DFT results

Crystal, Symmetry, Functional, Magnetic moment [μ_B/atom], experimental value
WNb₉O₂₅, #85, r²SCAN+U, 0.03, -
GaMnRh₂, #225, DFT (r2SCAN), 0.00, -
Ni₃Mn, #194, DFT (r2SCAN), 1.42, "Ni3Mn (Cu3Au type, Pm-3m): saturation moment per atom 1.1 μB (0 K, ordered)"
TcOCl4, P21/c, r²SCAN+rVV10, 0.00, -
C₃₂H₃₀Cu₂N₆O₆, #2, r²SCAN+rVV10, 0.00, -
NpO₅I, #33, DFT (r2SCAN), 0.29, -
Ag₄S₂F₃, #15, DFT (r2SCAN), 0.00, -
PuP5, P21/m, DFT (r2SCAN), 0.00, -